We ran r2SCAN+rVV10 on the (0 0 1) surface of PrSb3S6 (P2_1/m, #11) and found that its E_surf is 0.28 J m⁻².

We ran r2SCAN+rVV10 on the (1 1 1) surface of intermetallic HgZn2 (Cmcm, #63) (remark: perhaps lowered by a distortion) and found that its E_surf is 0.72 J m⁻².